First-principles data

amorphous Ta<sub>2</sub>O<sub>5</sub> with a surface OH density of 4.7 nm⁻², Cl atom (in AlCl2; bonded to Al) of the adsorbed product of the step O-H* + AlCl3 → O-AlCl2* + HCl, surface concentration Γ = 0.79 nm⁻² | r2SCAN+rVV10 (remark: one small patch, and a learned potential made the glass; the surface is metastable, as it has a lower form; the product may have lower forms) | d_Cl-Al 2.16 angstrom | Δz above the uppermost heavy atom of the adsorbate-free surface 1.9 angstrom
hydroxyl-covered monoclinic ZrO<sub>2</sub>(-111) with a bridging OH density of 4.5 × 10¹⁴ cm⁻², Cl atom (bonded to Al, and to Zr of the surface; accepting an H bond from O) of intact adsorbed AlCl3, surface concentration Γ = 0.75 nm⁻² | r2SCAN+rVV10 (remark: a bond of the surface opens) | d_Cl-Al 2.28 angstrom | distance from adsorbate Cl to the bonded surface Zr atom 2.71 angstrom | r(H···A) as hydrogen-bond acceptor from O–H 2.39 angstrom | Δz above the uppermost heavy atom of the adsorbate-free surface 0.9 angstrom